[transition-state theory on HSE06-D3(BJ)//r2SCAN+rVV10] non-crystalline SiO₂ with 4.1 OH nm⁻², on which O-H* + MoO₂Br₂ → O-MoO₂Br* + HBr has taken place, reaction MoO2Br* + H2 → MoHOBr(OH)*, 1.45 nm² cell, gas at 10 Pa (remark: not checked against measurements; a lower path may exist; one patch of a glass that a learned potential made; the slab has a lower form; with estimated vibrations): common logarithm of the forward reaction rate coefficient (per second, from the adsorbed state) at 250 °C = -3.4
[transition-state theory on rev-vdW-DF2//r2SCAN+rVV10] pristine W(110), reaction aniline → C6H6N* + H* (by C-H scission), 1.13 nm² cell, gas at 10 Pa (remark: this method missed its lab check on sticking probabilities; with estimated vibrations): common logarithm of the forward reaction rate coefficient (per second, from the adsorbed state) at 250 °C = 6.5
[transition-state theory on optB88-vdW//r2SCAN+rVV10] amorphous HfO2 with 6.7 OH per nm², reaction SiMe2(nBu)(NMe2) → SiMe2(nBu)* + NMe2* (SiMe2(nBu)(NMe2) = butyl(dimethylamino)dimethylsilane), 1.19 nm² cell, gas at 10 Pa (remark: r2SCAN+rVV10 missed its lab check on sticking probabilities; a lower path may exist; crowded by its periodic images; one patch of a glass that a learned potential made; with estimated vibrations): common logarithm of the forward reaction rate coefficient (per second, from the adsorbed state) at 250 °C = -4.9
[transition-state theory on rev-vdW-DF2//r2SCAN+rVV10] amorphous Al₂O₃ with 7.2 OH per 100 Å² of surface, reaction C3H9Si* + H2 → C3H10Si + H* at a full inhibitor layer of (dimethylamino)trimethylsilane (bound by SiMe3(NMe2) + H* → SiC3H9* + C2H7N; 2.7 per nm²), 1.11 nm² cell, gas at 10 Pa (remark: r2SCAN+rVV10 missed its lab check on layers' densities and losses; one patch of a glass that a learned potential made; the slab has a lower form; with estimated vibrations): common logarithm of the forward reaction rate coefficient (per second, from the adsorbed state) at 250 °C = -13.0
[transition-state theory on HSE06-D3(BJ)//r2SCAN+rVV10] Cu2O(100) with 5.6 bridging OH per nm² (a model of copper's native oxide), reaction O-H* + Ru(EtCp)(dmpd) → O-Ru(dmpd)* + EtCpH (Ru(EtCp)(dmpd) = (2,4-dimethylpentadienyl)(ethylcyclopentadienyl)ruthenium), 1.43 nm² cell, gas at 10 Pa (remark: r2SCAN+rVV10 missed its lab check on sticking probabilities; a higher saddle may lie on the way; crowded by its periodic images; with estimated vibrations): common logarithm of the forward reaction rate coefficient (per second, from the adsorbed state) at 250 °C = -7.5
[transition-state theory on HSE06-D3(BJ)//r2SCAN+rVV10] NH₂/NH-terminated amorphous Si₃N₄ (4.3 NH₂/nm², 4.3 NH/nm²), reaction [CHO2]* + HfCl4 → Cl* + [CHO2]HfCl3 at a full inhibitor layer of HCOOH (bound by HCOOH + NH2* → CHO2* + NH3; 4.3 per nm²), 1.16 nm² cell, gas at 10 Pa (remark: not checked against measurements; its edge-sharing tetrahedra may be unusually reactive; one patch of a glass that a learned potential made; the slab has a lower form; with estimated vibrations): common logarithm of the forward reaction rate coefficient (per second, from the adsorbed state) at 250 °C = -7.7
[transition-state theory on optB88-vdW//r2SCAN+rVV10] pristine Mo(110), reaction HfCl4 → HfCl3* + Cl* at a full inhibitor layer of ethanol (bound by EtOH → C2H5O* + ½ H2; 5.9 per nm²), less one molecule per cell,, 1.54 nm² cell, gas at 10 Pa (remark: not checked against measurements; from a constrained structure, not a true saddle; its electronic state is in doubt; the inhibitors move aside, over an unknown barrier; the reference layer relaxed to a lower form; the top may be a constrained point on the way into the layer; with estimated vibrations): common logarithm of the forward reaction rate coefficient (per second, from the adsorbed state) at 250 °C = 6.5
[transition-state theory on HSE06-D3(BJ)//r2SCAN+rVV10] hydroxylated m-ZrO₂(1̄11) surface (4.5 bridging OH/nm²), reaction [C5H13O2Si]* + HfCl4 → Cl* + [C5H13O2Si]HfCl3* at a full inhibitor layer of trimethoxy(propyl)silane (bound by Si(nPr)(OMe)3 + H* → SiC5H13O2* + CH4O; 2.3 per nm²), 1.33 nm² cell, gas at 10 Pa (remark: not checked against measurements; from a constrained structure, not a true saddle; the constraint may raise the top; with estimated vibrations): common logarithm of the forward reaction rate coefficient (per second, from the adsorbed state) at 250 °C = 1.7
[transition-state theory on optB88-vdW//r2SCAN+rVV10] TiN(100) (clean surface), reaction WCl5 → WCl4* + Cl* at a full inhibitor layer of acetic acid (bound by AcOH → C2H3O2* + ½ H2; 5.6 per nm²), 1.78 nm² cell, gas at 10 Pa (remark: not checked against measurements; a higher saddle may lie on the way; each molecule is taken to wait as the bound ion; the adsorbed precursor is ionized, so this holds only at about one per cell; with estimated vibrations): common logarithm of the forward reaction rate coefficient (per second, from the adsorbed state) at 400 °C = -11.2
[transition-state theory on rev-vdW-DF2//r2SCAN+rVV10] pristine Cu(111), reaction [Cl]* + Hf(NMe2)4 → NMe2* + [Cl]Hf(NMe2)3 (Hf(NMe2)4 = tetrakis(dimethylamido)hafnium) at a full inhibitor layer of trichloro(propyl)silane (bound by Si(nPr)Cl3 → SiC3H7Cl2* + Cl*; 2.0 per nm²), 1.48 nm² cell, gas at 10 Pa (remark: not checked against measurements; from a constrained structure, not a true saddle; with estimated vibrations): common logarithm of the forward reaction rate coefficient (per second, from the adsorbed state) at 250 °C = -0.8
[transition-state theory on optB88-vdW//r2SCAN+rVV10] pristine Ru(0001), reaction Ta(NtBu)(NMe2)3 → Ta(NtBu)(NMe2)2* + NMe2* (Ta(NtBu)(NMe2)3 = (tert-butylimido)tris(dimethylamido)tantalum) at a full inhibitor layer of aniline (bound by aniline → C6H6N* + ½ H2; 1.9 per nm²), 1.57 nm² cell, gas at 10 Pa (remark: not checked against measurements; from a constrained structure, not a true saddle; with estimated vibrations): common logarithm of the forward reaction rate coefficient (per second, from the adsorbed state) at 250 °C = -4.4
[transition-state theory on optB88-vdW//r2SCAN+rVV10] (0001) surface of wurtzite CoO bearing 5.7 bridging OH groups per square nanometre, representing cobalt native oxide, reaction Ru(tmm)(CO)3 → Ru(tmm)(CO)2* + CO (Ru(tmm)(CO)3 = tricarbonyl(trimethylenemethane)ruthenium) at a full inhibitor layer of acetylacetone (enol) (bound by Hacac + OH* → C5H7O2* + H2O; 2.8 per nm²), 1.40 nm² cell, gas at 10 Pa (remark: not checked against measurements; a higher saddle may lie on the way; this method nearly closes the oxide's gap; with estimated vibrations): common logarithm of the forward reaction rate coefficient (per second, from the adsorbed state) at 250 °C = -11.9
[transition-state theory on optB88-vdW//r2SCAN+rVV10] amorphous MoO3 with 4.1 OH per nm² (a model of molybdenum's native oxide), reaction hexyne → C6H10* (in which its C bonds to the surface's O; hexyne = 3-hexyne), 1.46 nm² cell, gas at 10 Pa (remark: r2SCAN+rVV10 missed its lab check on sticking probabilities; one patch of a glass that a learned potential made; the path was followed in a higher electronic state; with estimated vibrations): common logarithm of the forward reaction rate coefficient (per second, from the adsorbed state) at 250 °C = 2.6
[transition-state theory on HSE06-D3(BJ)//r2SCAN+rVV10] amorphous TiO₂ with 4.1 OH per 100 Å² of surface, reaction O-H* + HfCp2Me2 → O-Hf(C5H5)Me2* + CpH (HfCp2Me2 = bis(cyclopentadienyl)dimethylhafnium), 1.46 nm² cell, gas at 10 Pa (remark: r2SCAN+rVV10 missed its lab check on sticking probabilities; one patch of a glass that a learned potential made; with estimated vibrations): common logarithm of the forward reaction rate coefficient (per second, from the adsorbed state) at 250 °C = 0.7
[transition-state theory on optB88-vdW//r2SCAN+rVV10] pristine Co(0001), reaction Hf(NMe2)4 → Hf(NMe2)3* + NMe2* (Hf(NMe2)4 = tetrakis(dimethylamido)hafnium) at a full inhibitor layer of aniline (bound by aniline → C6H6N* + ½ H2; 2.0 per nm²), 1.47 nm² cell, gas at 10 Pa (remark: not checked against measurements; the inhibitors move aside, over an unknown barrier; with estimated vibrations): common logarithm of the forward reaction rate coefficient (per second, from the adsorbed state) at 250 °C = -1.2
[transition-state theory on HSE06-D3(BJ)//r2SCAN+rVV10] amorphous Si₂N₂O surface model with NH₂, OH and NH groups at respective areal densities of 1.7, 3.4 and 3.4 nm⁻², reaction N-H* + SiH3Me → N-SiH2Me* + H2 (SiH3Me = methylsilane), 1.18 nm² cell, gas at 10 Pa (remark: r2SCAN+rVV10 missed its lab check on sticking probabilities; its edge-sharing tetrahedra may be unusually reactive; one patch of a glass that a learned potential made; the slab has a lower form; with estimated vibrations): common logarithm of the forward reaction rate coefficient (per second, from the adsorbed state) at 250 °C = -3.2